Computed values

| Compound | Case | Functional | Remark | Result |
|---|---|---|---|---|
| otherwise clean Si(001)-2×1 | reaction PH2* → PH* + H* (decomposition of an adsorbed fragment; the group's H moves to a surface Si atom that is two bonds from its site, and its P atom bonds to a surface Si atom that is two bonds from its site) at the two atoms of one dimer (Si-PH2 and Si-H), 2.36 nm² cell | transition-state theory on rev-vdW-DF2//r²SCAN+rVV10 | r2SCAN+rVV10 missed its lab check on barriers; a bare dimer is flat rather than buckled in some state; a spin crossing wasn't calculated | base-10 logarithm of the barrier-crossing rate constant in s⁻¹ at 400 °C 4.4; base-10 logarithm of the barrier-crossing rate constant in s⁻¹ at 600 °C 6.3; base-10 logarithm of the barrier-crossing rate constant in s⁻¹ at 800 °C 7.5; base-10 logarithm of the barrier-crossing rate constant in s⁻¹ at 1000 °C 8.4 |
| B1-phase AlN with Yb occupying 16.7% of cation sites | cell and ions relaxed to zero stress, single Al40Yb8N48 SQS cell | r²SCAN+rVV10 | not checked against measurements | a-axis lattice constant 4.200 angstrom |